{"formula": "F-decorated V_O near the interface between SiO2 and the polar GaN surfaces", "case": "a-SiO2/GaN(0001) Ga-face, interface 1, 1.2 Å into the a-SiO2", "xc": "hybrid DFT (HSE06)", "remark": "one site in one model; includes a wider rearrangement of the stack; not checked against measurements", "energy released on binding a free F atom with the Fermi level at the bottom of the GaN conduction band [eV]": 5.74}
{"formula": "Si dangling bond (backed by three O) with added F near the interface of nitrided SiO2 on Si(110)", "case": "d_int = 6.1 Å (in a-SiO2, from interface #1)", "xc": "hybrid DFT (HSE06)", "remark": "one site in one model; the site was built around H, so may be tight; a lower structure may be missing; not checked against measurements", "binding energy Eb referenced to an isolated F atom, positive for a bound state, with the defect charge unchanged at 0 [eV]": 6.92, "energy gained on binding a free fluorine atom when the Fermi level lies at the valence band maximum of silicon [eV]": 6.55, "F binding energy with respect to the isolated atom, Fermi energy at the centre of the Si band gap (positive if binding is favourable) [eV]": 6.92, "BE relative to gas-phase atomic F (EC − EF = 0 in Si, positive = favorable binding) [eV]": 6.92}
{"formula": "F-decorated O vacancy near the Al2O3 interface on the As-terminated In0.5Ga0.5As(001) surface", "case": "depth 2.8 Å into a-Al2O3 above interface 1, the upper In0.5Ga0.5As(001) face with As termination", "xc": "hybrid DFT (HSE06)", "remark": "one site in one model; not checked against measurements", "F binding energy Eb (free-atom reference, EF at the In0.5Ga0.5As VBM, positive = bound) [eV]": 6.14, "fluorine binding energy referenced to the isolated atom (Fermi energy at the center of the In0.5Ga0.5As bandgap, positive if favorable) [eV]": 5.88, "energy released on binding a free F atom with the Fermi level at the bottom of the In0.5Ga0.5As conduction band [eV]": 5.62}
{"formula": "(V_O + F) near the interface of amorphous SiO2 with overlying monoclinic HfO2(001)", "case": "0.2 Å from interface 1 in m-HfO2", "xc": "hybrid DFT (HSE06)", "remark": "one site in one model; the defect moves or rebonds away from this site; includes a wider rearrangement of the stack; its depth differs with its charge; not checked against measurements", "binding energy Eb referenced to an isolated F atom, positive for a bound state, with the defect charge unchanged at +1 [eV]": 7.02, "binding energy Eb referenced to an isolated F atom, positive for a bound state, with the defect charge unchanged at -1 [eV]": 6.21, "binding energy (positive if bound) relative to a free F atom (Fermi level at the VBM of monoclinic HfO2) [eV]": 0.61, "binding energy (positive if bound) relative to a free F atom (Fermi level at mid-gap of monoclinic HfO2) [eV]": 3.45, "binding energy (positive if bound) relative to a free F atom (Fermi level at the CBM of monoclinic HfO2) [eV]": 6.10}
{"formula": "an O vacancy with added F near the interface of amorphous SiO2 on β-Ga2O3(-201)", "case": "1.0 Å into the β-Ga2O3 from interface 1", "xc": "DFT (r2SCAN)", "remark": "one site in one model; not checked against measurements", "binding energy Eb referenced to an isolated F atom, positive for a bound state, with the defect charge unchanged at +1 [eV]": 6.43, "binding energy Eb referenced to an isolated F atom, positive for a bound state, with the defect charge unchanged at 0 [eV]": 4.66, "binding energy (positive if bound) relative to a free F atom (Fermi level at the VBM of β-Ga2O3) [eV]": 4.75, "binding energy (positive if bound) relative to a free F atom (Fermi level at mid-gap of β-Ga2O3) [eV]": 6.26, "binding energy (positive if bound) relative to a free F atom (Fermi level at the CBM of β-Ga2O3) [eV]": 4.81}
{"formula": "regular Si-Si bond with added F near the interface of Si4O5N2 on Si(001)", "case": "d_int = 0.1 Å (in a-Si4O5N2, from interface #2)", "xc": "hybrid DFT (HSE06)", "remark": "one site in one model; a lower state of another sort isn't counted; its depth differs with its charge; not checked against measurements", "binding energy Eb referenced to an isolated F atom, positive for a bound state, with the defect charge unchanged at 0 [eV]": 3.65, "F binding energy with respect to the isolated atom, Fermi energy at the centre of the Si band gap (positive if binding is favourable) [eV]": 3.65}